Simulation summary

Ru2V5 in C2/m; r²SCAN; average volume of vanadium atoms by Bader partitioning: 11.0 Å³; average volume of ruthenium atoms by Bader partitioning: 18.5 Å³
CuBiSrSe3 in P2_1/m; r2SCAN+rVV10; average volume of strontium atoms by Bader partitioning: 19.4 Å³; average volume of bismuth atoms by Bader partitioning: 22.7 Å³; average volume of copper atoms by Bader partitioning: 14.0 Å³; average volume of selenium atoms by Bader partitioning: 33.2 Å³
PdSc3O in Cmcm; r²SCAN; average volume of scandium atoms by Bader partitioning: 12.2 Å³; average volume of palladium atoms by Bader partitioning: 31.7 Å³; average volume of oxygen atoms by Bader partitioning: 12.8 Å³
RhAgSe2 in R-3m; r²SCAN; average volume of silver atoms by Bader partitioning: 27.7 Å³; average volume of rhodium atoms by Bader partitioning: 15.4 Å³; average volume of selenium atoms by Bader partitioning: 23.1 Å³
Ti9O2N4 in P-3c1; r²SCAN; average volume of titanium atoms by Bader partitioning: 11.3 Å³; average volume of oxygen atoms by Bader partitioning: 9.9 Å³; average volume of nitrogen atoms by Bader partitioning: 11.3 Å³
GdFe2GeP in I4mm; r²SCAN; average volume of gadolinium atoms by Bader partitioning: 16.8 Å³; average volume of iron atoms by Bader partitioning: 12.4 Å³; average volume of germanium atoms by Bader partitioning: 18.9 Å³; average volume of phosphorus atoms by Bader partitioning: 18.3 Å³
AuCu2Pd5 in Immm; r²SCAN; average volume of palladium atoms by Bader partitioning: 15.2 Å³; average volume of copper atoms by Bader partitioning: 11.3 Å³; average volume of gold atoms by Bader partitioning: 18.1 Å³
Sr3O5C in I4/mcm; r²SCAN; average volume of strontium atoms by Bader partitioning: 15.8 Å³; average volume of carbon atoms by Bader partitioning: 2.5 Å³; average volume of oxygen atoms by Bader partitioning: 13.3 Å³
TiNiBi2O6 in P2_1/c; r2SCAN+U; average volume of bismuth atoms by Bader partitioning: 16.4 Å³; average volume of nickel atoms by Bader partitioning: 8.7 Å³; average volume of titanium atoms by Bader partitioning: 6.8 Å³; average volume of oxygen atoms by Bader partitioning: 12.0 Å³
Sr6AsP2N in P21/c; r2SCAN+rVV10; average volume of strontium atoms by Bader partitioning: 21.9 Å³; average volume of arsenic atoms by Bader partitioning: 44.8 Å³; average volume of phosphorus atoms by Bader partitioning: 47.4 Å³; average volume of nitrogen atoms by Bader partitioning: 24.0 Å³
SnAuMg4 in R-3m; r²SCAN; average volume of magnesium atoms by Bader partitioning: 8.2 Å³; average volume of gold atoms by Bader partitioning: 53.0 Å³; average volume of tin atoms by Bader partitioning: 56.9 Å³
Ta10Ge6C in P-31m; r²SCAN; average volume of tantalum atoms by Bader partitioning: 14.8 Å³; average volume of germanium atoms by Bader partitioning: 17.8 Å³; average volume of carbon atoms by Bader partitioning: 11.5 Å³
C34H28O2 in P-1; r2SCAN+rVV10; average volume of carbon atoms by Bader partitioning: 10.7 Å³; average volume of hydrogen atoms by Bader partitioning: 6.6 Å³; average volume of oxygen atoms by Bader partitioning: 17.7 Å³
OsCuF6 in P-31c; r2SCAN+U; average volume of copper atoms by Bader partitioning: 11.1 Å³; average volume of osmium atoms by Bader partitioning: 10.7 Å³; average volume of fluorine atoms by Bader partitioning: 13.6 Å³
Bi2MgPtO6 in P21/c; r²SCAN; average volume of bismuth atoms by Bader partitioning: 17.4 Å³; average volume of magnesium atoms by Bader partitioning: 4.7 Å³; average volume of platinum atoms by Bader partitioning: 12.2 Å³; average volume of oxygen atoms by Bader partitioning: 12.3 Å³
Cu2AgTeO6 in C2/c; r2SCAN+U; average volume of silver atoms by Bader partitioning: 18.8 Å³; average volume of copper atoms by Bader partitioning: 12.1 Å³; average volume of tellurium atoms by Bader partitioning: 9.2 Å³; average volume of oxygen atoms by Bader partitioning: 13.7 Å³
Zn4Hf3Sc in Pmmm; r²SCAN; average volume of scandium atoms by Bader partitioning: 11.8 Å³; average volume of hafnium atoms by Bader partitioning: 17.0 Å³; average volume of zinc atoms by Bader partitioning: 19.9 Å³
Co6MgP4 in P-6m2; r²SCAN; average volume of magnesium atoms by Bader partitioning: 5.2 Å³; average volume of cobalt atoms by Bader partitioning: 10.2 Å³; average volume of phosphorus atoms by Bader partitioning: 14.1 Å³
InCdLiF6 in P4_2nm; r²SCAN; average volume of lithium atoms by Bader partitioning: 3.2 Å³; average volume of cadmium atoms by Bader partitioning: 14.3 Å³; average volume of indium atoms by Bader partitioning: 11.3 Å³; average volume of fluorine atoms by Bader partitioning: 15.1 Å³
FeTiScSi2 in C2/m; r²SCAN; average volume of scandium atoms by Bader partitioning: 10.4 Å³; average volume of titanium atoms by Bader partitioning: 12.0 Å³; average volume of iron atoms by Bader partitioning: 14.6 Å³; average volume of silicon atoms by Bader partitioning: 19.3 Å³
C6H4CdNO5P in P2_1/c; r2SCAN+rVV10; average volume of nitrogen atoms by Bader partitioning: 13.8 Å³; average volume of hydrogen atoms by Bader partitioning: 4.6 Å³; average volume of cadmium atoms by Bader partitioning: 14.7 Å³; average volume of carbon atoms by Bader partitioning: 9.8 Å³; average volume of phosphorus atoms by Bader partitioning: 3.3 Å³; average volume of oxygen atoms by Bader partitioning: 16.4 Å³
Ge2As2O7 in P-1; r²SCAN; average volume of germanium atoms by Bader partitioning: 7.8 Å³; average volume of arsenic atoms by Bader partitioning: 17.9 Å³; average volume of oxygen atoms by Bader partitioning: 16.5 Å³
Os5Tb12C15 in P-62m; r²SCAN; average volume of terbium atoms by Bader partitioning: 16.2 Å³; average volume of osmium atoms by Bader partitioning: 21.9 Å³; average volume of carbon atoms by Bader partitioning: 13.6 Å³
CsKCaBr4 in I4mm; r2SCAN+rVV10; average volume of cesium atoms by Bader partitioning: 40.0 Å³; average volume of potassium atoms by Bader partitioning: 25.4 Å³; average volume of calcium atoms by Bader partitioning: 13.0 Å³; average volume of bromine atoms by Bader partitioning: 44.2 Å³
SnHg7P4Br6 in P2_13; r2SCAN+rVV10; average volume of mercury atoms by Bader partitioning: 25.6 Å³; average volume of tin atoms by Bader partitioning: 23.4 Å³; average volume of phosphorus atoms by Bader partitioning: 20.3 Å³; average volume of bromine atoms by Bader partitioning: 34.7 Å³
Sc4MgYSe8 in R3m; r2SCAN+rVV10; average volume of yttrium atoms by Bader partitioning: 15.0 Å³; average volume of magnesium atoms by Bader partitioning: 7.0 Å³; average volume of scandium atoms by Bader partitioning: 11.6 Å³; average volume of selenium atoms by Bader partitioning: 36.2 Å³
PaCe2K3S6 in C2/m; r2SCAN+rVV10; average volume of potassium atoms by Bader partitioning: 21.0 Å³; average volume of cerium atoms by Bader partitioning: 21.2 Å³; average volume of protactinium atoms by Bader partitioning: 21.3 Å³; average volume of sulfur atoms by Bader partitioning: 33.7 Å³
IrNiTi2 in Fm-3m; r²SCAN; average volume of titanium atoms by Bader partitioning: 9.4 Å³; average volume of nickel atoms by Bader partitioning: 14.4 Å³; average volume of iridium atoms by Bader partitioning: 23.5 Å³
AlYSe3 in Pm; r2SCAN+rVV10; average volume of yttrium atoms by Bader partitioning: 15.2 Å³; average volume of aluminum atoms by Bader partitioning: 6.2 Å³; average volume of selenium atoms by Bader partitioning: 38.2 Å³
Ti3ZrSb2P2 in P3m1; r²SCAN; average volume of zirconium atoms by Bader partitioning: 14.5 Å³; average volume of titanium atoms by Bader partitioning: 10.6 Å³; average volume of antimony atoms by Bader partitioning: 29.5 Å³; average volume of phosphorus atoms by Bader partitioning: 22.7 Å³
BiLaGeO5 in Pbca; r²SCAN; average volume of lanthanum atoms by Bader partitioning: 18.3 Å³; average volume of bismuth atoms by Bader partitioning: 21.3 Å³; average volume of germanium atoms by Bader partitioning: 8.1 Å³; average volume of oxygen atoms by Bader partitioning: 15.3 Å³
Bi2Sr3O in Pbam; r2SCAN+rVV10; average volume of strontium atoms by Bader partitioning: 20.7 Å³; average volume of bismuth atoms by Bader partitioning: 50.0 Å³; average volume of oxygen atoms by Bader partitioning: 20.1 Å³